Computed values

At the r²SCAN+rVV10//rev-vdW-DF2 level, CH2CHCH2* → CH2CHCH* + H* on Ir(111) (remark: not checked against measurements) shows a reaction energy (each species adsorbed separately) of -0.18 eV.